Computed values

one-shot HSE06 on r2SCAN+rVV10 orbitals and geometries gives a free-standing (101) film of 6 cation layers cut from tetragonal (P42/nmc) ZrO2 (indexed on a 3.6 × 3.6 × 5.2 Å cell, with 2 H2O taken up on each face, doped with 1 Al for Zr and 1 interstitial H per 45 Å² cell, dopants in the second cation layer) (remark: the same calculation in r2SCAN+rVV10 missed its lab check; the doped film is only metastable with the dopants in the middle) an Al segregation energy with respect to the middle of the slab (negative values favor segregation) of -0.581 eV per Al.